Computed values

| compound | symmetry | theory | lowest optical phonon at the zone centre (negative if imaginary) [cm⁻¹] |
|---|---|---|---|
| MoTa2VC3 | R3m, rhombohedral | SevenNet-0 (machine-learned potential) | 78.06 |
| Ta4Au | I4/m, tetragonal | PET-OMAD-S (machine-learned potential) | 95.37 |